First-principles data

a-InGaO (In:Ga = 3:1), O atom (neighbours In at 2.14 Å (which has 5 O), In at 2.21 Å (5 O), In at 2.27 Å (5 O), In at 2.31 Å (6 O)), defect-free quenched configuration #6, spectral broadening 1 eV, measured ZnO peak used as the energy calibration standard by r2SCAN with a full core hole (remark: such values missed their lab check; a learned potential made the glass) => O K-edge absorption onset at a cross section of 0.25 Mb 531.25 eV, O K-edge XAS intensity-weighted average energy (IWAE, 528–548 eV) 538.20 eV, oxygen K-edge absorption peak energy (1st of 2 peaks) 532.9 eV, O K-edge absorption peak energy (2nd of 2 peaks) 537.3 eV